Simulation summary

According to ωB97X-D3(BJ), the reactant complex of the gas-phase silylation Mo(N(CH3)2)4 + SiH2Cl2 → Mo(N(CH3)2)3(SiHCl2) + HN(CH3)2 (singlet) has a r_H–N (bond formed during the reaction) of 2.42 Å and a Mayer bond order of the H–N bond formed in the reaction of 0.00.

According to ωB97X-D3(BJ), the post-reaction complex of the gas-phase protolysis Hf(N(CH3)2)4 + H2O2 → Hf(N(CH3)2)3(OOH) + HN(CH3)2 (spin multiplicity 1) has a r_H–N (bond formed during the reaction) of 1.02 Å and a Mayer bond order of the H–N bond formed in the reaction of 0.94.

At the ωB97X-D3(BJ) level, the precursor complex for gas-phase protolysis, Sc(N(CH3)2)3 + HCOOH → Sc(N(CH3)2)2(HCOO) + HN(CH3)2 (spin multiplicity 1) shows a r_H–N (bond formed during the reaction) of 3.64 Å and a Mayer bond order of the H–N bond formed in the reaction of 0.00.

According to ωB97X-D3(BJ), the reactant complex of the gas-phase protolysis Ta((CH3)3CN)(N(CH3)2)3 + (CH3)3CNH2 → Ta((CH3)3CNH)((CH3)3CN)(N(CH3)2)2 + HN(CH3)2 (singlet) has a r_H–N (bond formed during the reaction) of 2.71 Å and a Mayer bond order of the H–N bond formed in the reaction of 0.00.

At the ωB97X-D3(BJ) level, the transition state of the gas-phase protolysis Ta((CH3)3CN)(N(CH3)2)3 + (CH3)2NNH2 → Ta(CH3N(CH3)NH)((CH3)3CN)(N(CH3)2)2 + HN(CH3)2 (via the spin-singlet route) shows an interatomic distance R(H-N) of the incipient bond of 1.33 Å and a BO_Mayer(H–N) of the forming bond of 0.42.

According to ωB97X-D3(BJ), the product complex of the gas-phase protolysis Co(Me-amd)2 + HCOOH → Co(Me-amd)(HCOO) + HMe-amd (quartet; HMe-amd: N,N'-dimethylacetamidine, Me-amd: N,N'-dimethylacetamidinate) has a r_H–N (bond formed during the reaction) of 1.02 Å and a Mayer bond order of the H–N bond formed in the reaction of 0.94.